- H-transfer step from adsorbed IrH(CO)2 to the Ir(111) surface, IrH(CO)2* → Ir(CO)2* + H*: optB88-vdW//rev-vdW-DF2 (remark: the same calculation in rev-vdW-DF2 missed its lab check) forward barrier Ea,fwd, referenced to the adsorbed reactant 0.20 eV
- the reaction Ru(CH2CHCHCH2)(PhEt)* → Ru(cyclo[C(CHCH3)CHCHCHCHCH])(CH2CHCHCH2)* + H* on Ru(0001), PhEt: ethylbenzene: r2SCAN+rVV10//rev-vdW-DF2 (remark: the same calculation in rev-vdW-DF2 missed its lab check) forward barrier Ea,fwd, referenced to the adsorbed reactant 0.47 eV, ETS − E(gas-phase reactant) -3.45 eV